Calculated properties

r²SCAN run on NaLu2F7 (Cmm2), (010) surface finished: γ_surf = 0.40 J/m2
r²SCAN+rVV10 run on SrAu8Bi3 (R3m), (10-11) surface finished: γ_surf = 0.95 J/m2
r²SCAN run on Zr3Ga5(112) surface (Cmcm) finished: γ_surf = 1.58 J/m2
r²SCAN run on Co3Sn4 (C2/m), (10-1) surface finished: γ_surf = 0.95 J/m2
r²SCAN+U run on PbCuAsO4(010) surface (P-1) finished: γ_surf = 0.32 J/m2
r²SCAN run on SrSc2Te4(101) surface (Pnma) finished: γ_surf = 0.54 J/m2
r²SCAN run on Mn3Co3Ga2(001) surface (Pmmm) finished: γ_surf = 1.76 J/m2
r²SCAN+rVV10 run on Sr6Nb2O11(001) surface (P1) (remark: may be polar) finished: γ_surf = 1.38 J/m2
r²SCAN run on Nb5AlSn2(210) surface (I4/mcm) finished: γ_surf = 2.04 J/m2
r²SCAN run on BaMg4Si3(102) surface (P4/mmm) finished: γ_surf = 0.76 J/m2
r²SCAN+rVV10 run on HfSe(20-21) surface (P-6m2) finished: γ_surf = 1.87 J/m2
r²SCAN run on Sr2Cd15Sn2 (R-3m), (10-10) surface finished: γ_surf = 0.64 J/m2
r²SCAN run on Ag2HgSiSe4(110) surface (I-42m) (remark: perhaps lowered by a distortion) finished: γ_surf = 0.30 J/m2
r²SCAN+rVV10 run on CaRhBi(100) surface (Pnma) finished: γ_surf = 0.99 J/m2
r²SCAN+rVV10 run on BaLaCuTe3(100) surface (Pnma) (remark: perhaps lowered by a distortion) finished: γ_surf = 0.59 J/m2
r²SCAN+rVV10 run on YScSe3(001) surface (Cmcm) finished: γ_surf = 0.73 J/m2
r²SCAN run on Ta4CoC2(130) surface (Cmcm) finished: γ_surf = 2.43 J/m2
r²SCAN run on Sc2Cu5Ga3(150) surface (Cmc2_1) finished: γ_surf = 1.56 J/m2
r²SCAN+rVV10 run on Ag2ZnBr2Cl2 (C2), (130) surface finished: γ_surf = 0.33 J/m2
r²SCAN+rVV10 run on Ba2Ag2Te3 (C2/m), (40-3) surface finished: γ_surf = 0.47 J/m2
r²SCAN run on Ba2Ag3InSn4(104) surface (P-4m2) finished: γ_surf = 0.60 J/m2
r²SCAN+rVV10 run on Na2CuP(100) surface (Cmcm) finished: γ_surf = 0.54 J/m2
r²SCAN run on Hf2Se3(31-1) surface (Cc) finished: γ_surf = 0.72 J/m2
r²SCAN run on Sm5Ir2Tl(103) surface (I4/mcm) finished: γ_surf = 1.00 J/m2